DFT results

* MgAgP (P4/nmm): DFT-r2SCAN E_form -0.33 eV/atom
* K2Ag2ZrS4 (C222): rSCAN (remark: doubtful: it includes the strain energy of another functional's geometry) E_form -1.18 eV/atom
* Mo2Ir (P-6m2): PET-OMat-S (machine-learned potential) E_form 0.01 eV/atom
* Cu3Ir4Ge2 (P-3m1): DFT-r2SCAN E_form -0.04 eV/atom
* CoNi2Cu (R-3m): DFT-r2SCAN E_form 0.02 eV/atom
* SnS2 (Fd-3m): MACE-MPA-0 (machine-learned potential) E_form -0.39 eV/atom; vs measured: SnS2 (P-3m1): formation enthalpy -167.4 kJ/mol (298 K)
* SrMoF6 (P312): AM05 E_form -3.13 eV/atom
* TaNb2MoP4 (P3m1): optB86b-vdW E_form -0.92 eV/atom